LiRuGe (space group P4/nmm)
functional: r²SCAN
formation energy: -0.3 eV/atom